a free-standing (010) film of 2 cation layers cut from antipolar orthorhombic (Pbca) Hf0.5Zr0.5O2, indexed on a 10.0 × 5.2 × 5.1 Å cell, Hf and Zr in alternate planes, bare / LDA on r²SCAN+rVV10 geometries (remark: not checked against measurements; the film left that phase as it relaxed, and what it became depends on the search) / surface excess energy per unit area relative to the parent crystal, averaged over both sides: 1.475 J m⁻² / energy measured from that of the bulk P21/c monoclinic structure: 1194.7 meV per cation / abs(E_vac(top face) − E_vac(bottom face)): 0.04 eV
free-standing HfO2 slab (parent phase: polar orthorhombic Pca21, orientation: (010), cation layers: 2), polar axis [001], F-substituted surfaces, 2 O per 26 Å² on each face exchanged for 2 F apiece / r²SCAN+rVV10 (remark: not checked against measurements; the film left that phase as it relaxed, and what it became depends on the search) / slab excess energy over the bulk crystal and isolated HF and H2O at 0 K, divided by the combined area of both faces: -1.448 J m⁻² / E_rel w.r.t. bulk monoclinic P21/c, HF(g) and H2O(g) at 0 K: -1144.9 meV per cation / substitution energy per O replaced with 2 F, relative to the clean slab, with HF as reactant and H2O as by-product (negative if exothermic): -2.990 eV / abs(E_vac(top face) − E_vac(bottom face)): 0.00 eV
free-standing ZrO2 slab (parent phase: polar orthorhombic Pca21, orientation: (001), cation layers: 6), polar direction [001], HCl taken up on top and bottom (2 each per 27 Å² cell), faces identified by the polarization of the freshly cut slab / LDA on r²SCAN+rVV10 geometries (remark: not checked against measurements; the film left that phase as it relaxed, and what it became depends on the search) / slab energy in excess of the bulk crystal and free HCl at 0 K, divided by the total area of both surfaces: -0.491 J m⁻² / E − E_ref (ref.: bulk monoclinic P21/c with isolated HCl at 0 K): -96.3 meV per cation